Simulation summary

Crystal	Space group	System	Functional	Remark	Result
bulk GaP (F-43m) in which C substitutes for 6.25% of the P (N_C = 1.5×10²¹ cm⁻³)	-	periodic array of neutral dopants, at the undoped r2SCAN lattice, no spin-orbit coupling	HSE06 on r²SCAN geometries	this method missed its lab check	optical effective mass (undoped host with as many holes in rigid bands) 0.475 m_e; unscreened plasma energy (undoped host with as many holes in rigid bands) 2.12 eV
CHOH adsorbed on a (10-15) ruthenium surface already carrying 1.8 acetylacetonate groups per square nanometer	-	1.69 nm² cell, acac: acetylacetonate	optB88-vdW//rev-vdW-DF2	the same calculation in rev-vdW-DF2 missed its lab check on clean surfaces; the clean surface's cell may differ in width	change in adsorption energy from the clean surface (positive if weaker) -0.02 eV
one CO molecule on free-standing monolayer h-BN with a 16-atom hole (four rings, fused as in pyrene) whose 10 rim atoms each carry one H	-	the relaxed defect's two sides differ, and one is called the upper	HSE06-D3(BJ) on r²SCAN+rVV10 geometries	r2SCAN+rVV10 missed its lab check on the few such cases measured	adsorption energy (in its physisorption well on the upper side, negative if bound) -0.129 eV
beta-Ga2O3	-	(Ca(Ga)–Zr(Ga)) defect complex, charge +1, spin 1/2, on the Ga site with 6 O at a mean 2.00 Å and the Ga site with 6 O at a mean 2.00 Å, about C1 symmetry, nucleus: O with 3 Ga at 1.86 to 1.95 Å, 2.74 Å from the atom with the most spin	PBEsol on HSE06 geometries	-	isotropic ¹⁷O hyperfine coupling a -5.87 MHz; axial ¹⁷O hyperfine coupling b (A∥ = a + 2b) -11.5 MHz; quadrupole coupling eQVzz/h of ¹⁷O 5.91 MHz; net spin on the atom (in its Voronoi cell) 0.071 electrons
bare AlN(10-10)	-	ordered monolayer of the phosphonic acid C11H25O3P (R-PO(OH)2 → RPO3H* + H*, R = undecyl, H* on a surface anion), 2.59 molecules per nm², 2 per cell	rev-vdW-DF2	this kind of calculation missed its lab check; such tilts were far too large; protons moved, so the layer isn't quite the equation's product	mean tilt of the tails from the surface normal 62.5 degrees
O dangling bond (backed by two Hf) with Cl in place of the O near the interface of amorphous HfO2 on monolayer MoS2	-	1.4 Å into the amorphous HfO2 from interface 2	r²SCAN+rVV10	one site in one model; not checked against measurements	passivation reaction energy (negative if exothermic) exchanging atoms with Cl2 molecules and O2 molecules (Fermi level at mid-gap of monolayer MoS2) -0.30 eV
amorphous oxide of Ga and Zn in the atomic ratio 5:1	-	O atom (neighbours Ga at 1.88 Å (which has 4 O), Ga at 1.89 Å (4 O), Ga at 1.91 Å (4 O)), defect-free, quenched sample 5, 1 eV broadening, energy scale calibrated to ZnO's measured peak	r²SCAN with half a core hole	such values missed their lab check; a learned potential made the glass	onset of the O K-edge absorption (where the cross-section reaches 0.25 Mb) 533.37 eV; centroid of the O K-edge absorption (over 528 to 548 eV) 539.08 eV; peak energy of the O K-edge absorption (1st of 3 peaks) 535.5 eV; peak energy of the O K-edge absorption (2nd of 3 peaks) 538.2 eV; peak energy of the O K-edge absorption (3rd of 3 peaks) 545.1 eV
4H-SiC	P63mc	C on Si's site next to Mg on Si's site, 4H polytype, charge +1, Cs symmetry, local vibrational mode: the 3rd highest of 4, mostly of atoms other than the defect's C, in a phonon gap	DFT-r2SCAN	its lab check passed, but had no case like this; the ground state's spin is unsure	isotope shift of the harmonic wavenumber (¹³C in place of ¹²C at the defect's C) -0.7 cm-1